First-principles data

A-type La2O3, complex formed by F substituting for O and N substituting for O, charge -1, spin 1/2, on the O site with 6 La at a mean 2.73 Å and the O site with 4 La at a mean 2.39 Å, about Cs symmetry, nucleus: La with 1 N at 2.33 Å, 5 O at 2.35 to 2.89 Å and 1 F at 2.82 Å, 3.73 Å from the atom with the most spin, mean of 2 alike by r²SCAN on HSE06 geometries (remark: this charge is never the stable one; the defect's images may have set the spin's place) -> site spin magnetisation (Voronoi-cell integration) 0.044 electrons
ZB GaAs, complex formed by Ga on the As site and an As-site vacancy, charge 0, spin 1/2, about C1 symmetry, nucleus: Ga with 3 As at 2.43 to 2.51 Å and 1 Ga at 2.48 Å, 2.48 Å from the atom with the most spin by DD-PBE0 on HSE06 geometries -> site spin magnetisation (Voronoi-cell integration) 0.122 electrons
4H-SiC, complex formed by vanadium substituting for Si and a C-site vacancy, 4H polytype, charge +2, spin 1/2, on the hexagonal site of C and the quasi-cubic site of Si, about Cs symmetry, nucleus: C with 3 Si at 1.88 to 1.90 Å and 1 V at 1.93 Å, 1.93 Å from the atom with the most spin, mean of 2 alike by r²SCAN on HSE06 geometries -> site spin magnetisation (Voronoi-cell integration) -0.037 electrons
alpha-Al2O3, complex formed by Hf substituting for Al and H in an interstitial position, charge +1, spin 1/2, about C1 symmetry, nucleus: Hf with 1 H at 1.92 Å and 6 O at 1.99 to 2.11 Å, part of the defect, 1.92 Å from the atom with the most spin by HSE06 (remark: this charge is never the stable one) -> site spin magnetisation (Voronoi-cell integration) 0.076 electrons, site-projected net spin of s character (PAW sphere) 0.002 electrons, l = 1 component of the spin population in the atom's PAW sphere 0.008 electrons, integrated d spin density inside the atomic PAW sphere 0.098 electrons
Si-I, complex formed by a substitutional Au atom and a substitutional Ga atom, charge +1, spin 1/2, about Cs symmetry, nucleus: Au with 3 Si at 2.42 to 2.44 Å and 1 Ga at 2.64 Å, part of the defect, 2.42 Å from the atom with the most spin by DD-PBE0 on HSE06 geometries -> site spin magnetisation (Voronoi-cell integration) 0.144 electrons
hexagonal GaN, Pb substituting for Ga, charge 0, spin 1/2, about C3v symmetry, nucleus: Ga with 4 N at 1.92 to 1.96 Å, 3.96 Å from the atom with the most spin, mean of 6 alike by HSE06 -> site spin magnetisation (Voronoi-cell integration) 0.000 electrons, site-projected net spin of s character (PAW sphere) -0.001 electrons, l = 1 component of the spin population in the atom's PAW sphere -0.001 electrons
monoclinic HfO2, complex formed by Y substituting for Hf and Li in an interstitial position, charge -1, spin 1/2, about C1 symmetry, nucleus: Hf with 7 O at 2.04 to 2.26 Å, 3.64 Å from the atom with the most spin by HSE06 (remark: this charge is never the stable one) -> site spin magnetisation (Voronoi-cell integration) 0.007 electrons, integrated d spin density inside the atomic PAW sphere 0.007 electrons
HfZrO4 (#7), Y substituting for Zr, polar orthorhombic phase, Hf and Zr in alternate (001) planes, charge +1, spin 1, about C1 symmetry, nucleus: Hf with 7 O at 2.05 to 2.22 Å, 3.69 Å from the atom with the most spin by r²SCAN on HSE06 geometries (remark: a lower, rearranged state exists) -> site spin magnetisation (Voronoi-cell integration) -0.017 electrons
tetragonal rutile SnO2, complex formed by N substituting for O and N substituting for O, charge +1, spin 1/2, about C1 symmetry, nucleus: Sn with 4 O at 1.96 to 2.08 Å and 2 N at 2.09 to 2.14 Å, 2.09 Å from the atom with the most spin by DD-PBE0 on HSE06 geometries (remark: this charge is never the stable one) -> site spin magnetisation (Voronoi-cell integration) 0.003 electrons
monoclinic ZrO2, Sr substituting for Zr, charge -1, spin 1/2, about C1 symmetry, nucleus: Zr with 7 O at 2.03 to 2.32 Å, 3.92 Å from the atom with the most spin by DD-PBE0 on HSE06 geometries (remark: this charge is never the stable one) -> site spin magnetisation (Voronoi-cell integration) 0.007 electrons
HfSiO4 (I41/amd), P on Si's site next to Ti on Hf's site, charge -3, spin 1, about C1 symmetry, nucleus: Si with 4 O at 1.65 to 1.74 Å and 1 P at 2.33 Å, 3.53 Å from the atom with the most spin by DD-PBE0 on HSE06 geometries -> site spin magnetisation (Voronoi-cell integration) 0.005 electrons
α-quartz SiO2, complex formed by Hf substituting for Si and N substituting for O, charge +1, spin 1, about C1 symmetry, nucleus: Si with 3 O at 1.59 to 1.60 Å and 1 N at 1.81 Å, 1.81 Å from the atom with the most spin by HSE06 -> site spin magnetisation (Voronoi-cell integration) 0.010 electrons, site-projected net spin of s character (PAW sphere) -0.007 electrons, l = 1 component of the spin population in the atom's PAW sphere -0.011 electrons, integrated d spin density inside the atomic PAW sphere 0.008 electrons